Simulation summary

## C49 HfSi2 (Cmcm)
DFT-PBEsol results
elastic Debye temperature: 461.7 K

## RbAuSe (Cmcm, no. 63), [001], [010] shear strain component = +1.5%
GW (G0W0@PBE) results
remark: doubtful: the result may have an error that comes from the set-up or the analysis
calculated smallest direct gap: 2.478 eV

## SrCaF4 (R-3m, no. 166)
PBE+D3(BJ) results
energy of formation: -4.12 eV/atom

## VNbO4 (I-4m2, no. 119), -1.5% axial strain in the [001] direction
DFT-PBE results
mean transverse strain: 0.395 %